monoclinic HfO2 in P21/c, W on Hf's site next to a vacancy of O, on the O site with 3 Hf neighbours at a mean 2.08 Å, net spin 3 μB at charge -1 and 2 μB at charge -2 by HISS (remark: the spin is unsure; this method missed its lab check) -> transition level above valence band (-1/-2) 5.68 eV, transition level below conduction band (-1/-2) 0.90 eV
alpha-quartz O2Si in P3_221, hydrogen–gallium defect pair (H_{i}–Ga_{Si}), most stable configuration of each charge state by DD-r²SCAN (remark: not checked against measurements) -> transition level above valence band (+1/0) 1.93 eV, pressure coefficient of the transition level's height above the valence band (+1/0) 18 meV/GPa, pressure coefficient of the transition level's depth below the conduction band (+1/0) 111 meV/GPa
alpha-Al2O3 in R-3c, zinc–magnesium defect pair (ZnAl–MgAl), most stable configuration of each charge state by DD-r²SCAN (remark: its two charges lie on unlike sites or axes; not checked against measurements) -> transition level above valence band (0/-1) 1.83 eV, pressure coefficient of the transition level's height above the valence band (0/-1) -4 meV/GPa, pressure coefficient of the transition level's depth below the conduction band (0/-1) 55 meV/GPa
In4AsP3 in P-43m, interstitial Ag, an ordered alloy by DD-RSH-CAM + a hydrogenic model with r²SCAN's band mass (remark: a lower state may be missing; less sure for a partly filled d or f shell; this method missed its lab check) -> transition level above valence band (+1/0) 1.18 eV, transition level below conduction band (+1/0) 0.00 eV
tetragonal Al2AsSb in P-4m2, aluminum-site potassium (KAl), alloy with ordered site occupancies by G0W0@r²SCAN + r²SCAN+rVV10 relaxation energies (remark: spin-orbit coupling matters here, and is left out; not converged with the cell's size; not checked against measurements) -> transition level above valence band (-1/-2) 1.05 eV
tetragonal O4SiZr in I4_1/amd, oxygen vacancy (VO), overall spin moment 1 μB when the defect charge is +1, 0 μB when it is 0 by HISS (remark: one charge is never the lowest (negative U); this method missed its lab check) -> transition level above valence band (+1/0) 3.78 eV, transition level below conduction band (+1/0) 3.63 eV
monoclinic O3W in P2_1/c, tungsten-site calcium (CaW) by r²SCAN with HSE06 band edges (remark: the host's gap is unsure; the carriers probably lie mostly on the host's atoms) -> transition level above valence band (-2/-4) 1.71 eV, transition level below conduction band (-2/-4) 1.40 eV
GaAl7N8 in Cm, interstitial Pt, an ordered alloy by DD-RSH-CAM (remark: a lower state may be missing; not converged with the cell's size; spin-orbit coupling matters here, and is left out; less sure for a partly filled d or f shell; this method missed its lab check) -> transition level above valence band (+1/0) 2.26 eV, transition level below conduction band (+1/0) 3.73 eV
cubic MgSe8Zn7 in F-43m, iron interstitial defect (Fe_{i}), alloy with ordered site occupancies by r²SCAN with HSE06 band edges (remark: a lower state may be missing; less sure for a partly filled d or f shell; the host's gap may be too narrow) -> transition level above valence band (+2/+1) 1.07 eV, transition level below conduction band (+2/+1) 1.43 eV, transition level above valence band (+1/0) 2.44 eV, transition level below conduction band (+1/0) 0.06 eV
HfZrO4 in P21, Be on Hf's site, an ordered alloy by r²SCAN with HSE06 band edges (remark: the host's gap may be too narrow; the carriers probably lie mostly on the host's atoms) -> transition level above valence band (0/-2) 1.48 eV, transition level below conduction band (0/-2) 4.23 eV
wurtzite GaN in P6_3mc, iron–boron defect pair (FeGa–BGa), overall spin moment 5 μB when the defect charge is 0, 4 μB when it is -1 by HISS (remark: this method missed its lab check) -> transition level above valence band (0/-1) 2.61 eV, transition level below conduction band (0/-1) 1.45 eV
diamond cubic Si in Fd-3m, boron–aluminum defect pair (BSi–AlSi), overall spin moment 1 μB when the defect charge is -1, 0 μB when it is -2 by DD-r²SCAN (remark: the pair isn't bound at some charges) -> transition level above valence band (-1/-2) 0.47 eV, transition level below conduction band (-1/-2) 0.68 eV
tetragonal AlGaSb2 in P-4m2, phosphorus interstitial defect (P_{i}), alloy with ordered site occupancies by hybrid DFT (HSE06) (remark: a lower state may be missing; spin-orbit coupling matters here, and is left out; this method missed its lab check) -> transition level above valence band (+1/-1) 0.48 eV, transition level below conduction band (+1/-1) 0.62 eV
diamond (C), oxygen at a substitutional site (OC), overall spin moment 1 μB when the defect charge is -1, 0 μB when it is -2 by DFT (r2SCAN) (remark: one charge would lose its carrier to a band; this method missed its lab check) -> transition level above valence band (-1/-2) 4.62 eV, transition level below conduction band (-1/-2) -0.26 eV
4H-CSi, vacancy–aluminum defect pair (VC–AlSi), h site of C, k site of Si, net magnetization 0 μB in the +1 charge state and 1 μB in the 0 charge state, +1 charge state in a metastable structure by DD-r²SCAN -> transition level above valence band (+1/0) 2.04 eV, transition level below conduction band (+1/0) 1.46 eV
cubic Al4AsSb3 in P-43m, aluminum-site barium (BaAl), alloy with ordered site occupancies by DD-RSH-CAM (remark: not converged with the cell's size; spin-orbit coupling matters here, and is left out; a charge may not be stable; this method missed its lab check) -> transition level above valence band (+1/0) 0.09 eV, transition level below conduction band (+1/0) 1.38 eV